crystal  space group  method  remark  formation enthalpy [eV per atom]
GaAlB2P4  Amm2, No. 38  PBEsol  -  -0.23
FeRhNi4  Amm2  vdW-DF-C09  doubtful: it includes the strain energy of another functional's geometry  -0.03
KNa2Au3P2 (potassium sodium gold phosphide)  R-3m, No. 166  PBEsol  -  -0.42
LuTaC2 (lutetium tantalum carbide)  R-3m, No. 166  LDA  -  -0.68
intermetallic La2TaNb3Rh4  C222, No. 21  BLYP  doubtful: it includes the strain energy of another functional's geometry  -0.47
Zr2Pt2SnSi (zirconium platinum tin silicide)  R3m, No. 160  WC  doubtful: it includes the strain energy of another functional's geometry  -1.02
In4P3Sb  Amm2  LDA  -  -0.15
intermetallic CaLaRuCu  Amm2, No. 38  HSE06  -  -0.11
InGa2SbAs2  Cm, No. 8  vdW-DF3-opt1  doubtful: it includes the strain energy of another functional's geometry  -0.20
ZrMoN (zirconium molybdenum nitride)  P4/nmm, No. 129  r²SCAN  -  -1.28
Ga3AlPAs3  Amm2, No. 38  HSE06  -  -0.51
ordered Mg0.5Cd0.5Se  R3m, No. 160  AM05  doubtful: it includes the strain energy of another functional's geometry  -0.88
In6S2Se2Te5  C2/m  r²SCAN  doubtful: it includes the strain energy of another functional's geometry  -0.50
PtZr2S3Te3  Cm, No. 8  r2SCAN+D3(BJ)  -  -1.06
Cs2KCu3As2 (cesium potassium copper arsenide)  R-3m, No. 166  PET-OMat-S (machine-learned potential)  -  -0.25
Cd2ZnSeTe2  Imm2, No. 44  r²SCAN  -  -0.61